Im-3m K(100) on Pbcn Rh2O3(100)
functional: r2SCAN+rVV10
remark: this method failed a lab check: work of separation
ideal work of separation (W_sep): 1.66 J m-2

F-43m CdS(110) on R-3m RbLaS2(10-14)
functional: r2SCAN+rVV10
ideal work of separation (W_sep): 0.663 J m-2
minimum distance across the interface d_min: 2.63 Å
interface dipole potential: 1.72 eV

hexagonal BN (0001) on Cs2PtCl6 (111)
functional: r2SCAN+rVV10
ideal work of separation (W_sep): 0.309 J m-2
minimum distance across the interface d_min: 3.36 Å
interface dipole potential: -0.00138 eV

LuN (100) on AlP (100)
functional: r2SCAN+rVV10
ideal work of separation (W_sep): 1.71 J m-2
minimum distance across the interface d_min: 1.87 Å
interface dipole potential: -1.88 eV